Simulation summary

crystal & space group & functional & remark & ΔE_mix vs. R-3m SrTiF6 and R-3m CaTiF6 [meV/atom] \\
\hline
SrCaTi2F12 & R-3m & HSE06 & doubtful: the cell and its end members may not have kept one structure & -1.656 \\